[MGGAC] Nb2TaVGe4Sb4 in I4mm: near-Fermi-level density of states (DOS, window half-width ≈ 0.4 eV) = 0.252 states/eV per atom
[r2SCAN+rVV10] SnGe6 in Imm2, Al substituting for Ge (site 2 of 7), 1 in 24: near-Fermi-level density of states (DOS, window half-width ≈ 0.4 eV) = 0.132 states/eV per atom
[DFT-HSE06] PdAuSb2, (10-10)-oriented film, thickness ≈ 15 Å: near-Fermi-level density of states (DOS, window half-width ≈ 0.2 eV) = 0.374 states/eV per atom
[mBEEF] Y7In2Se3 in No. 12 (remark: doubtful: it includes the strain energy of another functional's geometry): mixing energy relative to In3Se and Y3Se in the R-3m structure = -314.4 meV per atom
[PET-OMAD-S (machine-learned potential)] La3Al2Ge4 in No. 12: arithmetic mean of the Voigt and Reuss shear moduli = 24.90 GPa, VRH-averaged elastic modulus E = 66.77 GPa, highest Γ-point phonon frequency of the simulation cell = 298.2 cm⁻¹, Poisson's ratio (Voigt–Reuss–Hill average) = 0.341, vL (polycrystal) = 4.069 km/s, S-wave velocity of the polycrystalline material = 1.999 km/s
[rVV10] SbSe2 in No. 12, 2D sheet, 2L: ionisation energy = 5.00 eV
[MACE-MPA-0 (machine-learned potential)] indium niobate in No. 12, Pb replacing In (Pb_In), sublattice concentration 1/6: substitution energy = 1.97 eV
[DFT-PBEsol] CrFe2PtPd2 in No. 12: average volume per atom = 13.5 Å³ per atom
[DFT-HSE06] CaLaIr in Pnma, Hf substituting for Ca, 1 in 8: near-Fermi-level density of states (DOS, window half-width ≈ 0.4 eV) = 0.513 states/eV per atom
[DFT-HSE06] Pt4Ni3Ga in No. 139, (100) surface, 9.6 Å slab (remark: doubtful: the cells may be in different spin or electronic states, so their differences needn't come from the stated change): magnetic moment per atom = 0.53 Bohr magnetons per atom
[DFT-r2SCAN] Zn2InAl2 in No. 139: average volume per atom = 18.3 Å³ per atom
[DFT-r2SCAN] Al2GaP2As in No. 44, Sn replacing Al (Sn_Al) (next to 2 As and 2 P), sublattice concentration 1/10: cell parameter a = 3.934 Å, lattice constant b = 3.921 Å, c lattice constant = 16.71 Å, avg. dopant–NN distance (4 neighbors) = 2.569 Å, volume change per atom = 1.415 %
[DFT-HSE06] AlBN2 in No. 160, (11-20) surface, 7.1 Å slab: E_surf = 1.37 J/m²
[DFT-HSE06] Sr2PtZn3Ga4 in No. 115, neutral missing Zn atom (v_Zn) (4-fold site), pure-element reservoirs, 30-atom supercell (remark: doubtful: it includes the strain energy of another functional's geometry): defect formation enthalpy ΔHf = 0.51 eV
[DFT-r2SCAN] BaRh2B2 in No. 139, (101) surface, 3.7 Å slab: work function = 4.05 eV
[DFT-r2SCAN] KRbCoF6 in No. 216: average volume per atom = 16.1 Å³ per atom
[DFT-HSE06] Pd3MnS4 in No. 84: calculated band gap Eg = 0.00 eV
[DFT (LDA)] InAl5P2As4 in No. 6, neutral missing As atom (v_As) (site 3 of 4), pure-element reservoirs, 24-atom supercell (remark: doubtful: it includes the strain energy of another functional's geometry): defect formation enthalpy ΔHf = 3.28 eV
[DFT (LDA)] LaAgOSe in P4/nmm (remark: without LO-TO splitting): maximum zone-center phonon frequency (no LO-TO splitting) = 446 cm⁻¹
[DFT-HSE06] SrNi2F6 in No. 162, (11-20) surface, 7.8 Å slab: magnetic moment per atom = 0.44 Bohr magnetons per atom
[DFT-HSE06] CaTi2Ir2 in No. 139, (100) surface, 6.3 Å slab: work function = 3.76 eV
[SCAN+rVV10] cesium hydride in No. 194, (10-10) surface, 14.9 Å slab (remark: doubtful): calculated Eg (direct) = 2.039 eV [experimental value: CsH (Fm-3m): band gap 4.4 eV (at zero pressure)]
[DFT-HSE06] CaZn4Si3 in P4/mmm: bulk modulus B = 74 GPa
[DFT-r2SCAN] In3Te2 in No. 166, (11-20) surface, 6.5 Å slab: near-Fermi-level density of states (DOS, window half-width ≈ 0.2 eV) = 0.274 states/eV per atom
[AM05] Co2AuCu3Sn6 in P312: near-Fermi-level density of states (DOS, window half-width ≈ 0.4 eV) = 0.568 states/eV per atom
[DFT-r2SCAN] InAsS4 in I-4, Zn substituting for In, 1 in 5: cell parameter a = 5.727 Å, c lattice constant = 9.385 Å, avg. dopant–NN distance (4 neighbors) = 2.343 Å, volume change per atom = -2.511 %
[r2SCAN+D4] B6PAs3Sb2 in No. 156, neutral missing P atom (v_P), cell size N_atoms = 48: net spin magnetisation per cell = 1 μB
[HISS] Rb2PdH4 in No. 136, (100) surface, 14.5 Å slab: calculated Eg (direct) = 4.559 eV
[r2SCAN-L] Ca2CdO3 in No. 164, (10-10) surface, 11.7 Å slab: conduction band minimum below the vacuum level = 2.33 eV
[r2SCAN+D3(BJ)-ATM+SOC] AgInBi in No. 216: near-Fermi-level density of states (DOS, window half-width ≈ 0.4 eV) = 0.455 states/eV per atom
[DFT-HSE06] ScZrPtPd in No. 216, (110) surface, 7.0 Å slab (remark: doubtful): work function = 3.63 eV
[N12] Pb2Sn2S2TeSe in No. 12 (remark: doubtful: the cell and its end members may not have kept one structure): mixing energy relative to PbSnSSe and PbSnSTe in the R-3m structure = 6.882 meV per atom